DFT results

an N vacancy near the interface of SiO2 on Si3N4 (model 2), 0.0 Å into the amorphous Si3N4 from interface 1 by HSE06 (remark: one site in one model; this method missed its lab check) => transition level above valence band of amorphous Si3N4 (0/-1) 2.75 eV